Crystal  Space group  System  Functional  Mean density of states in a window of roughly ±0.2 eV centred on E_F [states/eV per atom]
Sn2Se3Te  P3m1  on the lattice of Mo2Se3Te  PBE+D3(BJ)  0.556